Simulation summary

When the Nb-vacancy pair (NbHf–VO) in monoclinic hafnium dioxide (4-coordinate O site, mean O–Hf bond length 2.20 Å, spin-only moments 1 μB (charge -2) and 2 μB (charge -3), charge -3 in a higher-lying local minimum) is calculated with r2SCAN meta-GGA (remark: one charge would lose its carrier to a band; such values missed their lab check), the Franck–Condon energy E_FC in final charge state -2, from the ground-state geometry of initial charge state -3 is 0.74 eV, the Huang–Rhys factor S for relaxation in charge state -2 from the geometry of charge state -3 is 21, the effective phonon energy at charge -2, -2/-3 configuration coordinate is 26 meV and the effective phonon energy at charge -3, -2/-3 configuration coordinate is 24 meV.